Computed values

GeWO$_{5}$ [I4mm, No. 107] by PW91 => formation enthalpy -1.66 eV atom⁻¹
Pt2GeSi [Pmn21], -1% biaxial strain in the (010) plane by DFT-PBE (remark: doubtful: it includes the strain energy of another functional's geometry) => strain energy per atom 6.792 meV atom⁻¹
TiPt$_{2}$PdSi$_{4}$ [Pm, No. 6], -1.5% equibiaxial strain in (001) by DFT-r2SCAN => mean density of states in a window of roughly ±0.2 eV centred on E$_{F}$ 0.509 states/eV per atom, strain energy per atom 5.639 meV atom⁻¹, average of the two in-plane principal stresses (tension taken as positive) -3.990 GPa
CoC$_{2}$N$_{2}$S$_{2}$, ultrathin sheet, uniaxial strain ε$_{yy}$ = +3%, y in-plane and ⊥ shortest lattice vector by DFT-PBE => largest on-site spin moment 0.780 Bohr magnetons, strain energy per atom 7.601 meV atom⁻¹, uniaxial stress (tension positive) 3.039 N/m